Calculated properties

At the PBEsol level, Sn2SeTe (R-3m, #166) shows a unit-cell edge length a of 4.332 Å and a unit-cell edge length c of 21.12 Å.
According to r2SCAN, a (110) film of TiSnS4 (about 8 Å thick (on the ordered crystal's own axes)) has an electron affinity of 5.46 eV.
According to PBE, a neutral O interstitial in RhPb2 (I4/mcm) (24-atom cell) has a largest host-atom relaxation distance of 0.230 Å.
At the PET-MAD-S 1.6 (machine-learned potential) level, the (010) surface of Nb2SC (Imm2) (7.9 Å film) shows a γ_surf of 2.39 J/m^2.
At the PBEsol level, the Na2HF (110) surface (P4/mmm, #123) (4.7 Å film) shows a γ_surf of 0.25 J/m^2.
At the PET-OMAD-S (machine-learned potential) level, the γ-TiCu (101) surface (P4/nmm, #129) (13.8 Å film) shows a γ_surf of 2.32 J/m^2.
According to PBE, NbMoAs4 (C2/m, #12) has a shortest interatomic distance d_min of 2.767 Å.
At the MACE-MPA-0 (machine-learned potential) level, the SnGeTe2 (110) surface (P4/mmm, #123) (9.1 Å film) shows a γ_surf of 0.21 J/m^2.
According to LDA, WMo3Se6Te2 (P3m1) has a theoretical largest eigenvalue gap in the neighborhood of the Fermi level of 0.650 eV and a theoretical energy separation between the highest filled and lowest empty states of 0.650 eV.
According to PBE, a neutral hydrogen interstitial (H_{i}) in Cu3Ga (P6_3/mmc, #194) (24-atom cell, Ga-rich) has a formation energy E_f of 0.88 eV.
At the r2SCAN level, ZnAlInSe4 (I-4, #82) shows a bulk modulus of 40 GPa.
At the LDA level, a sheet of HfPt2Se6 (C2/m) (1 layer) shows an ionization energy of 5.39 eV.
At the PBE level, the alpha-iron (111) surface (5.7 Å film) shows an average nearest-neighbor distance of 2.404 Å, a film thickness (nucleus to nucleus) of 4.796 Å and a shortest interatomic distance d_min of 2.398 Å.
At the rev-vdW-DF2 level, Cr substituting for Mo in WMoTe4 (P-6m2) (1 in 4) shows a substitution energy E_sub of 0.69 eV.
At the rigid-ion Morse (force field) level, the MgZn2O3 (010) surface (Imm2, #44) (19.6 Å film) shows a γ_surf of 1.28 J/m^2.
According to r2SCAN, the CrMo3C2N2 (11-20) surface (P-6m2, #187) (5.6 Å film) (remark: doubtful) has a work function of 4.10 eV.
According to PET-OMAD-S (machine-learned potential), InGa3As3Sb (Cm, #8) has a polycrystalline shear modulus in the Voigt-Reuss-Hill approximation of 30.12 GPa and an isotropic Young's modulus in the Voigt–Reuss–Hill (VRH) scheme of 76.46 GPa.
According to PET-OMat-S+D3(BJ) (machine-learned potential), La2Cl3Br3 (Pm, #6) has a bulk modulus of 33 GPa.
At the PBE+D3(BJ) level, In4Al3GaS3Se5 (Pm, #6) (remark: doubtful) shows an electron effective mass of 0.18 m₀.
At the r2SCAN level, Hf2NiPtGe2 (P-4m2, #115) shows an electron effective mass of 0.60 m₀.
According to MACE-MPA-0 (machine-learned potential), a germanium substitutional on arsenic (Ge_{As}) (next to 3 Al and 1 In) in InAl2As3 (C222, #21) (1 in 12) has a substitution energy E_sub of 1.25 eV.
At the PBE level, an atomically thin sheet of Bi2SeTe2 shows an ionization energy of 4.69 eV.
At the PBE+D3(BJ) level, a sheet of TaMoS2Se2 (Cm) (1 layer) shows a DOS near E_F (about ±0.2 eV) of 0.538 states/eV per atom.
According to PBE, a neutral Co-on-Si antisite (next to 4 Ni) in CoNi3Si8 (Pmmm) (24-atom cell) has a DOS near E_F (about ±0.4 eV) of 0.376 states/eV per atom.